the dissociation of adsorbed PF3 into adsorbed PF2 and F on the Ni/Si-terminated NiSi(111) surface was studied in optB88-vdW//rev-vdW-DF2 (remark: not checked against measurements), where its surface reaction energy ΔE, each adsorbate in its own cell equals -1.13 eV.

Within optB88-vdW//rev-vdW-DF2, the Langmuir–Hinshelwood step acac(a) + NH3(a) → Hacac(a) + NH2(a) over Ir(211) (Hacac: acetylacetone (enol), acac: acetylacetonate) (remark: not checked against measurements) is found to have a surface reaction energy ΔE, each adsorbate in its own cell of 0.01 eV.

Within RPBE//rev-vdW-DF2, the reaction RuO3(OH)* → RuO3* + OH* on Ru(10-11) (remark: this method puts whole depositions too far uphill; a bond is so stretched that an adsorbate may be little more than its pieces) is found to have a surface reaction energy ΔE, each adsorbate in its own cell of 0.04 eV.

Within RPBE//rev-vdW-DF2, the reaction MoCp(CO)2(NO)* + O* → Mo(cyclo[CCHCHCHCH])(CO)2(NO)* + OH* on Mo(111) (remark: this method puts whole depositions too far uphill) is found to have a surface reaction energy ΔE, each adsorbate in its own cell of 0.68 eV.

The reaction HfCl4 → HfCl3* + Cl* at a full inhibitor layer of pyridine (bound by pyridine → C5H4N* + ½ H2; 4.7 per nm²), less one molecule per cell, on clean W(110) (1.48 nm² surface unit cell) was studied in r2SCAN+rVV10 (remark: not checked against measurements; the inhibitors move aside, over an unknown barrier), where its reaction energy from the separated reactants to the adsorbed products equals -1.41 eV.

The reaction O-H* + Si3H8 → O-SiH(SiH3)2* + H2 on methylated a-SiO2 representing SiOCH, with surface densities of 2.8 nm⁻² for Si-CH3 and 1.4 nm⁻² for OH (1.45 nm² surface unit cell) was studied in optB88-vdW//r2SCAN+rVV10 (remark: not checked against measurements; one patch of a glass that a learned potential made; the slab may have a lower form), where its reaction energy from the separated reactants to the adsorbed products equals -1.27 eV, its ΔE_r for non-interacting reactants going to non-interacting products equals -1.18 eV and its desorption energy E_des of the gas-phase product equals 0.09 eV.

Within r2SCAN+rVV10//rev-vdW-DF2, the CH3C(O)CHC(CH2)O + O → CH2C(O)CHC(CH2)O + OH reaction with all species adsorbed on Rh(111) (remark: not checked against measurements; the slab's lower magnetic state isn't used) is found to have a surface reaction energy ΔE, each adsorbate in its own cell of -0.23 eV.

Within RPBE//rev-vdW-DF2, the decomposition of surface-bound CH2C(O)CHNCH2O to surface-bound CH2NCHC(CH2)O and oxygen adatom on Cu(111) (remark: not checked against measurements) is found to have a surface reaction energy ΔE, each adsorbate in its own cell of 0.92 eV.

The reaction Ru(dmbd)(CO)3 → Ru(dmbd)(CO)2* + CO (Ru(dmbd)(CO)3 = tricarbonyl(2,3-dimethylbutadiene)ruthenium) on Si(100)-(2×1), with one Cl on each dimer atom (1.18 nm² cell) was studied in HSE06-D3(BJ)//r2SCAN+rVV10 (remark: not checked against measurements), where its reaction energy from the separated reactants to the adsorbed products equals 1.03 eV, its ΔE_r for non-interacting reactants going to non-interacting products equals 1.21 eV and its desorption energy E_des of the gas-phase product equals 0.18 eV.

The reaction C4H10O3P* + H* → BuPO3H2 at a full inhibitor layer of butylphosphonic acid (bound by BuPO3H2 + OH* → PC4H10O3* + H2O; 5.4 per nm²) on amorphous Al2O3 with 7.2 OH/nm² (1.11 nm² surface unit cell) was studied in r2SCAN+rVV10 (remark: this method missed its lab check on layers' densities and losses; one patch of a glass that a learned potential made; other bonds change too; the slab has a lower form), where its E_rxn, separated final state equals 1.04 eV.